Simulation summary

Within SevenNet-l3i5 (machine-learned potential), the (11-20) surface of O3-type NaCrS2 (R-3m) (5.3 Å slab) is found to have an E_surf of 0.67 J m⁻². Within PET-OMat-S (machine-learned potential), the (11-20) surface of GeSiC (P3m1) (6.6 Å slab) is found to have an E_surf of 0.97 J m⁻². Within DFT (LDA), the (11-20) surface of NiPt (R-3m) (8.0 Å film) is found to have an E_surf of 2.60 J m⁻². The (0001) surface of Au2InGa2 (P6_3/mmc) (13.2 Å slab) was studied in PET-OMAD-S (machine-learned potential), where its E_surf equals 0.75 J m⁻².